| Formula | Symmetry | System | Method | Remark | Result |
|---|---|---|---|---|---|
| MoV2NbO6 | R3, no. 146 | - | PW91 | doubtful | maximum atom-resolved spin moment 1.609 Bohr magnetons |
| In2TlP3 | I-4m2, no. 119 | - | DFT-PBE | - | volume 27.1 Å3/atom |
| LaTi2BiO6 | Cm | - | WC | - | N(E) within ~0.2 eV of EF 0.218 states/eV per atom |
| WSTe | R3m, no. 160 | -0.5% biaxial strain in the (0001) plane | optB88-vdW | - | volume 22.1 Å3/atom |